1. monoclinic BaZr(AsO4)2 (11-2) [C2/m]: DFT-r2SCAN surface energy γ 0.63 J/m^2